Task: estimate the RPBE//rev-vdW-DF2 result for Al(CH3)2F adsorbed on Al-terminated D023-ZrAl3(110) (remark: the same calculation in rev-vdW-DF2 missed its lab check on binding energies; some starts fell apart, so it may be short-lived).
Answer: adsorption Gibbs free energy ΔG$_{ads}$(T, p) at T = 200 °C and p = 10 Pa, harmonic approximation 0.62 eV, adsorption Gibbs free energy ΔG$_{ads}$(T, p) at T = 300 °C and p = 10 Pa, harmonic approximation 0.90 eV and adsorption Gibbs free energy ΔG$_{ads}$(T, p) at T = 400 °C and p = 10 Pa, harmonic approximation 1.18 eV

Task: estimate the PBE0-D3(BJ)//ωB97X-D3(BJ) result for MoBr$_4$ + H$_2$O → MoH(OH)Br$_4$ (gas phase, oxidative addition) (remark: the same calculation in ωB97M-V missed its lab check on activation energies; a lower saddle may exist).
Answer: H(TS) − H(separated reactants) at 298 K on the singlet (S = 0) surface 201.6 kJ/mol

Task: estimate the PBEsol on rescaled r2SCAN geometries result for a free-standing 0.73 nm diameter [100] nanowire of PdSi (space group Pnma) (16 atoms per repeat, as Pd8Si8) (remark: not checked against measurements; partly reconstructed from the ideal cut).
Answer: energy per atom relative to the bulk crystal at 0 K 0.793 eV/atom and (E − E$_{bulk}$)/A at 0 K (A the nominal surface area) 1.60 J/m²

Q: What does HSE06 hybrid DFT give for Au in an interstitial position (Au$_{\mathrm{i}}$) in C-type Sc$_2$O$_3$?
A: The Au–O nearest-neighbour bond length for charge +5 is 1.98 angstrom, the Au–O nearest-neighbour bond length for charge +4 is 1.99 angstrom, the Au–O nearest-neighbour bond length for charge +3 is 1.99 angstrom, the Au–O nearest-neighbour bond length for charge +2 is 2.01 angstrom, the Au–O nearest-neighbour bond length for charge +1 is 1.99 angstrom and the Au–O nearest-neighbour bond length for charge -1 is 2.27 angstrom.

Task: estimate the r2SCAN ΔSCF on r2SCAN+rVV10 geometries result for a Cl atom (bonded to 3 Pt of the surface; one of 2 alike) of the adsorbed product of the step TiCl3* → TiCl2* + Cl* (earlier: TiCl4 dissociates at its bond to Cl) on bare Pt(111) (coverage 0.94 per nm²) (remark: its lab check passed, but had no case like this; the program warned about the relaxation's electronic state; the product may have lower forms).
Answer: Cl 2p3/2 core-level binding energy relative to E$_F$ (calibrated against one experimental peak) 198.31 eV

Task: estimate the RPBE//rev-vdW-DF2 result for the reaction AlH2(Cp)* → AlH(Cp)* + H* on Al/Cu-terminated θ-CuAl2(101) (remark: an earlier saddle may be higher; the top lies below the separated reactants or products).
Answer: forward activation barrier from the adsorbed reactant -0.19 eV and apparent activation barrier, referenced to the gas-phase reactant -0.74 eV

Q: What does HSE06-D3(BJ)//r2SCAN+rVV10 with a CCSD(T) cluster correction give for the etch step (*C)2(*CH)CH + Cl(g) → (*C)2(*CH)C• + HCl(g) (Cl• taking H) on H-terminated diamond(100)-(2×1) with one H per dimer atom (periodic surface cell, 1.01 nm² in area) (remark: this method missed its lab check on barriers; no saddle was found; semilocal DFT tends to lower or remove radicals' barriers; the gas has taken charge in one state, which semilocal DFT tends to put too low)?
A: The intrinsic activation energy (relative to the adsorbed reactant) is 0.67 eV.

Q: What does r2SCAN+rVV10 give for one H2 molecule in non-crystalline GeSe (bottleneck geometry for a single cell: centre to nearest atom of the empty glass 2.4 Å, shortest guest–glass separation H···Se 2.49 Å) (remark: a learned potential made the glass; the top is approximate, as no saddle converged)?
A: The length of the diffusive jump over the energy barrier is 3.5 angstrom, the Δr$_{max}$ of the glass atoms (initial to final state of the jump) is 0.4 angstrom, the energy barrier for that single jump from its higher-energy side at coarser settings is 0.03 eV and the energy barrier for that single jump from its lower-energy side at coarser settings is 0.30 eV.